zinc-blende SiC, Ir_Si, charge state +1, free-carrier scattering neglected; HSE06 (partly with r²SCAN force constants) + T-matrix and Boltzmann transport (remark: the same calculation in r2SCAN missed its lab check on dopants that give free carriers; the defect's scattering is probably a little low; from a small supercell, whose images affect the defect strongly); threshold defect concentration (10% decrease in lattice thermal conductivity κ_lat, 300 K): 1.7e+18 cm^-3; threshold defect concentration (50% decrease in lattice thermal conductivity κ_lat, 300 K): 3.8e+19 cm^-3
2H-AlN, P_N, direction-averaged value for charge-neutral defects; HSE06 (partly with r²SCAN force constants) + T-matrix and Boltzmann transport (remark: the same calculation in r2SCAN missed its lab check); threshold defect concentration (10% decrease in lattice thermal conductivity κ_lat, 300 K): 7e+18 cm^-3; threshold defect concentration (50% decrease in lattice thermal conductivity κ_lat, 300 K): 1.3e+20 cm^-3